Calculated properties

Crystal  Symmetry  Theory  Main component Vzz of the EFG tensor at La [×10²¹ V/m²]  Lanthanum electric field gradient (EFG) asymmetry parameter  Modulus of the lanthanum nuclear quadrupole coupling e²Qq/h [MHz]  Maximum lanthanum nuclear quadrupole resonance (NQR) frequency [MHz]  Main component Vzz of the EFG tensor at Sn [×10²¹ V/m²]  tin electric field gradient (EFG) asymmetry parameter
La4Sn2As  I-42d  DFT (r2SCAN)  7.49  0.60  37.3  7.69  4.38  0.83